initial complex of MoI₄ with SiH(CH₃)₃ on the gas-phase ligand-exchange pathway to MoHI₃ + SiI(CH₃)₃, triplet multiplicity by PBE0-D3(BJ)//ωB97X-D3(BJ) (remark: not checked against measurements) -> 298 K enthalpy referenced to the isolated reactants -46.4 kJ/mol
intermediate of the gas-phase protolysis TiCpCl3 + N2H4 → Ti(NH2NH)CpCl2 + HCl, spin singlet, having only the reactant's H-N and the product's Ti-N among the reacting bonds by ωB97M-V//ωB97X-D3(BJ) (remark: not checked against measurements) -> 298 K enthalpy referenced to the isolated reactants -23.1 kJ/mol
intermediate of the gas-phase oxidative addition Ir(hfac)(CO) + CH4 → IrH(hfac)(CH3)(CO), singlet, with both the old and the new bonds; hfac: hexafluoroacetylacetonate by PW6B95-D3(BJ)//ωB97X-D3(BJ) (remark: not checked against measurements) -> 298 K enthalpy referenced to the isolated reactants -87.7 kJ/mol
reactant complex (MoO₂Br₂ + Si(NH₂)(OSiH₃)₃ → MoO(OSi(OSiH₃)₃)(NH₂)Br₂, gas phase), singlet; second reactant: a molecular model of an amino group on oxide; surface modeled: silicon oxynitride by PW6B95-D3(BJ)//ωB97X-D3(BJ) (remark: not checked against measurements) -> 298 K enthalpy referenced to the isolated reactants -88.9 kJ/mol
reactant complex of the gas-phase oxidative addition Ir(hfac)(CO) + H2O → IrH(hfac)(OH)(CO), singlet; hfac: hexafluoroacetylacetonate by r²SCAN-D4//ωB97X-D3(BJ) (remark: not checked against measurements) -> 298 K enthalpy referenced to the isolated reactants -143.2 kJ/mol
product complex of the gas-phase abstraction MoH2(EtCp)2 + O → MoH(EtCp)2 + OH, triplet multiplicity by PBE0-D3(BJ)//ωB97X-D3(BJ) (remark: not checked against measurements) -> 298 K enthalpy referenced to the isolated reactants -355.0 kJ/mol
product complex of the vapor-phase ligand redistribution IrCl(CO)₃ + AlI₃ → IrI(CO)₃ + AlClI₂, in the singlet electronic state by PBE0-D3(BJ)//ωB97X-D3(BJ) (remark: not checked against measurements) -> 298 K enthalpy referenced to the isolated reactants -129.9 kJ/mol
reactant complex of the gas-phase protolysis Cu(dmap)2 + HN(CH3)2 → Cu(N(CH3)2)(dmap) + Hdmap, doublet; Hdmap: 1-dimethylamino-2-propanol, dmap: 1-dimethylamino-2-propoxide by r²SCAN-D4//ωB97X-D3(BJ) (remark: not checked against measurements) -> 298 K enthalpy referenced to the isolated reactants -29.4 kJ/mol